First-principles data

With r2SCAN+U, we obtain for MgBeMnO4 [Pnma] a compression modulus of 170 GPa.
With DFT (PBE), we obtain for Rh2Te [Pnma] a compression modulus of 153 GPa.
Calculations on ZnCo2F6 [Immm] with r2SCAN+rVV10 yield a compression modulus of 146 GPa.
With r2SCAN meta-GGA, we obtain for TiCu4Be [P-6m2] a compression modulus of 150 GPa.
Calculations on ThSiS [I4/mmm] with r2SCAN meta-GGA yield a compression modulus of 108 GPa.
Calculations on NaAlTiO4 [P2_1/m] (non-spin-polarized) with r2SCAN meta-GGA yield a compression modulus of 96 GPa.
With DFT (PBE), we obtain for TiNb3S6 [P6322] a compression modulus of 91 GPa.
With r2SCAN+rVV10, we obtain for Na2Nb4O7(SeO3)4 [P-1] a compression modulus of 67 GPa.
Calculations on Re4Pt5Pb [Cmmm] with DFT (PBE) yield a compression modulus of 217 GPa.
Calculations on ZrPt4 [I4/m] with DFT (PBE) yield a compression modulus of 216 GPa.
With r2SCAN meta-GGA, we obtain for LiPaN2 [I4_1/amd] a compression modulus of 168 GPa.
Calculations on KAuTe [P6_3/mmc] with r2SCAN+rVV10 yield a compression modulus of 34 GPa.
Calculations on Ta2CuSnAs4 [I-42m] with r2SCAN meta-GGA yield a compression modulus of 69 GPa.
With r2SCAN meta-GGA, we obtain for Th2SnN2Br [P4/nmm] a compression modulus of 66 GPa.
Calculations on NdTiGe [P4/nmm] with DFT (PBE) yield a compression modulus of 73 GPa.
Calculations on NaGaB2O5 [Cc] with r2SCAN meta-GGA yield a compression modulus of 28 GPa.
With r2SCAN meta-GGA, we obtain for MnOs [Pm-3m] a compression modulus of 260 GPa.
With DFT (PBE), we obtain for La3Zn8 [Immm] a compression modulus of 58 GPa.
Calculations on ZrTiSb [I4/mmm] with DFT (PBE) yield a compression modulus of 116 GPa.
With r2SCAN meta-GGA, we obtain for GdBiSc2O6 [P21/m] a compression modulus of 169 GPa.
With r2SCAN meta-GGA, we obtain for CaPt2B [P6_222] a compression modulus of 145 GPa.
Calculations on MoAl5 [R-3c] with r2SCAN meta-GGA yield a compression modulus of 132 GPa.
Calculations on LiSc2Si2 [P4/mbm] with r2SCAN meta-GGA yield a compression modulus of 80 GPa.
With r2SCAN+rVV10, we obtain for ThAsTe [P4/nmm] (non-spin-polarized) a compression modulus of 82 GPa.
With DFT (PBE), we obtain for Mg3Pd [P6_3/mmc] a compression modulus of 59 GPa.
Calculations on HgRh2SnSe4 [P2/m] with r2SCAN meta-GGA yield a compression modulus of 67 GPa.
With r2SCAN meta-GGA, we obtain for Hf4B2O [P-3m1] a compression modulus of 183 GPa.
Calculations on Ni2Si [P-62m] (non-spin-polarized) with r2SCAN meta-GGA yield a compression modulus of 216 GPa. Experiment gives Ni2Si (Pbnm, Pnma) a bulk modulus of 147 GPa (third-order Birch-Murnaghan fit to 75 GPa, X-ray diffraction).
Calculations on LiCaSb [P-62m] with r2SCAN meta-GGA yield a compression modulus of 39 GPa.
With r2SCAN meta-GGA, we obtain for ZrBeSi [P6_3/mmc] a compression modulus of 145 GPa.
Calculations on Cr2MnSi6 [Immm] with DFT (PBE) yield a compression modulus of 193 GPa.
With r2SCAN+U, we obtain for double perovskite NiMnSc2O6 a compression modulus of 201 GPa.